Simulation summary

1. rhombohedral Fe3Al3Si (iron aluminum silicide) [R-3m]: PET-OMat-S (machine-learned potential) lowest optical-branch frequency at the BZ center (negative for an imaginary mode) 92.27 cm-1
2. trigonal BiLaGeN2O2 [P3m1]: DFT (PBEsol) lowest optical-branch frequency at the BZ center (negative for an imaginary mode) 66.86 cm-1, relative permittivity εr (electronic contribution, averaged over directions) 6.782, long-wavelength refractive index n∞ averaged over polarisation directions 2.604
3. tetragonal intermetallic Ti2Cu2WRu3 [P4mm]: DFT (PBEsol) lowest optical-branch frequency at the BZ center (negative for an imaginary mode) 87.02 cm-1
4. orthorhombic intermetallic La4Au3Ag [Pmm2]: DFT (r2SCAN) lowest optical-branch frequency at the BZ center (negative for an imaginary mode) 19.90 cm-1
5. double perovskite UMgBa2O6, +1% isotropic strain within the (111) plane: DFT (PBEsol) lowest optical-branch frequency at the BZ center (negative for an imaginary mode) -77.42 cm-1, relative permittivity εr (electronic contribution, averaged over directions) 4.405, long-wavelength refractive index n∞ averaged over polarisation directions 2.099, birefringence (ne − no) -0.004
6. tetragonal intermetallic CoNi2Sn [P4/mmm]: PET-OMat-S (machine-learned potential) lowest optical-branch frequency at the BZ center (negative for an imaginary mode) 131.3 cm-1
7. V6CSe2 [C2/m]: PET-OMat-S (machine-learned potential) lowest optical-branch frequency at the BZ center (negative for an imaginary mode) 101.5 cm-1
8. orthorhombic intermetallic ScWCr [Imma]: MACE-MPA-0 (machine-learned potential) lowest optical-branch frequency at the BZ center (negative for an imaginary mode) -36.93 cm-1
9. BaSrO2 [P-6m2], -2% uniaxial strain along [11-20]: DFT (PBEsol) lowest optical-branch frequency at the BZ center (negative for an imaginary mode) 99.01 cm-1, relative permittivity εr (electronic contribution, averaged over directions) 4.385, long-wavelength refractive index n∞ averaged over polarisation directions 2.094
10. Pd2HfGe2 [I4/mmm]: SevenNet-l3i5 (machine-learned potential) lowest optical-branch frequency at the BZ center (negative for an imaginary mode) 52.86 cm-1
11. trigonal CuPtF6 (copper platinum fluoride) [P-31c]: DFT (PBEsol) lowest optical-branch frequency at the BZ center (negative for an imaginary mode) -60.01 cm-1
12. tetragonal intermetallic FeNi4 [I4/m]: DFT-LDA lowest optical-branch frequency at the BZ center (negative for an imaginary mode) 210.1 cm-1
13. Fe2As2O7 [P21/c]: MACE-MPA-0 (machine-learned potential) (remark: doubtful: it relaxed to a cell whose proportions differ from the given one's by over 8%) lowest optical-branch frequency at the BZ center (negative for an imaginary mode) 41.17 cm-1
14. monoclinic GdLaH2I4 [C2/m]: PET-OMat-S+D3(BJ) (machine-learned potential) lowest optical-branch frequency at the BZ center (negative for an imaginary mode) 18.31 cm-1
15. trigonal intermetallic Mg3Pd4Pb2 [P-3m1]: MACE-MPA-0 (machine-learned potential) lowest optical-branch frequency at the BZ center (negative for an imaginary mode) 33.76 cm-1
16. TiCu2Al [P4/mmm]: DFT (PBEsol) lowest optical-branch frequency at the BZ center (negative for an imaginary mode) 145.2 cm-1